First-principles data

Task: estimate the WC result for the (010) surface of MgPb2SnSe4 (space group C2/m) (10.4 Å film).
Answer: calculated minimum direct band gap 0.360 eV

Task: estimate the HSE06 hybrid DFT result for a 2D sheet of WSTe.
Answer: ionization energy 5.29 eV

Task: estimate the HSE06 hybrid DFT result for a (100) slab of intermetallic Ni3Cu (space group Imm2, no. 44) (4.9 Å thick layer).
Answer: net magnetization 0.64 Bohr magnetons per atom

Q: What does HISS give for a 2D sheet of tin molybdenum selenide SnMoSe4?
A: The calculated electronic gap between occupied and empty levels is 0.000 eV.

Task: estimate the OFR2 result for the neutral niobium vacancy (site 1 of 4) in intermetallic TiNb15 (space group Pm-3m, no. 221) (Ti-rich environment, 32 atoms per supercell) (remark: doubtful: it includes the strain energy of another functional's geometry).
Answer: formation energy E_f 2.72 eV

Task: estimate the MACE-MPA-0 (machine-learned potential) result for the neutral carbon vacancy in ordered Ta2CSi0.5Ge0.5 (space group P-6m2, no. 187) (32-atom supercell, referenced to the pure elements).
Answer: formation energy E_f 1.85 eV

Task: estimate the DFT (PBEsol) result for the neutral hafnium vacancy (next to 6 S) in a sheet of Hf2SnS5Se (27 atoms per supercell) (remark: doubtful).
Answer: ionization energy 6.11 eV

Task: estimate the r2SCAN meta-GGA result for a substitutional germanium impurity at the silicon site in Ti3SiO (space group Cmcm, no. 63) (site fraction 1/6).
Answer: lattice constant a 3.156 angstrom, lattice constant b 10.36 angstrom, lattice parameter c 7.964 angstrom, mean distance between the dopant and its 8 nearest neighbours 2.599 angstrom and ΔV_atom/V_atom 0.469 %